At the r²SCAN+rVV10 level, a C atom (in C13H17HfO; bonded to 3 C and Hf; one of 2 alike) of reacted Hf(MeCp)2Me(OMe) (split into C13H17ClHfO (with Cl from the slab, with no bond to the surface) and CH3 (on Si)) on Cl/Si(100)-(2×1) (1 ML, one Cl per dimer atom) (adsorbate coverage of 0.42 per nm²) (remark: other products may be lower) shows a minimum bond distance r_min(C–C) of 1.42 Å, a longest C–C bond length of 1.49 Å, a C–Hf bond length of 2.53 Å and a height h above the top non-H atom of the adsorbate-free slab of 4.4 Å.